## the reaction NH3* → NH2* + H* on Mo(110) precovered with 3.6 Br per nm², 1.12 nm² cell
RPBE//rev-vdW-DF2 results
remark: not checked against measurements
reaction energy relative to isolated adsorbed species, without coadsorbate interactions: -0.63 eV

## reaction Ru(CH3C(O)CHC(CH2)O)(acac)2* → Ru(acac)2* + CH3C(O)CHC(CH2)O* on Ru(0001), acac: acetylacetonate
r²SCAN+rVV10//rev-vdW-DF2 results
remark: this method puts whole depositions too far uphill; close to its periodic image, so may depend on the cell's size
reaction energy relative to isolated adsorbed species, without coadsorbate interactions: -0.44 eV

## amorphous SiO2 surface bearing 4.1 Si-CH3 groups per square nanometer, etch step (*O)3Si(CH3) + HF(g) + HF(g) → (*O)2SiF(CH3) + *OH + HF(g) (HF breaking the Si-O back bond, with a second HF as the proton's relay), at the Si that starts bonded to O at 1.62, O at 1.64, O at 1.67 and C at 1.85 Å, whose 1.62 Å bond breaks, 1.45 nm² cell
HSE06-D3(BJ)//r²SCAN+rVV10 with a CCSD(T) cluster correction results
remark: not checked against measurements; may include the release of crowding strain; one patch of a glass that a learned potential made; one site of one small amorphous model
ΔE (separated reactants → separated products): -0.07 eV
reaction energy from separated reactants to adsorbed products: -0.39 eV